Calculated properties

Within r2SCAN meta-GGA, Cd4Ti5N4 [No. 164] is found to have a bulk modulus K of 132 GPa.

ThSe [I41md] was studied in r²SCAN+rVV10, where its bulk modulus K equals 96 GPa. In experiments on ThSe (Fm-3m), the bulk modulus is 125 GPa.

Within r2SCAN meta-GGA, RbMg6AlGe3O13(OH)F [No. 2] is found to have a bulk modulus K of 65 GPa.

Within r2SCAN meta-GGA, NdPt3Be2 [No. 65] is found to have a bulk modulus K of 160 GPa.

Within r²SCAN+rVV10, K3ScBr6 [R-3] is found to have a bulk modulus K of 17 GPa.

MgCuAs [No. 129] was studied in r2SCAN meta-GGA, where its bulk modulus K equals 87 GPa.

Hf2Ta2Ni4ZnSn3 [P-42m] was studied in r2SCAN meta-GGA, where its bulk modulus K equals 152 GPa.

TiMnAl [No. 156] was studied in r2SCAN meta-GGA, where its bulk modulus K equals 97 GPa.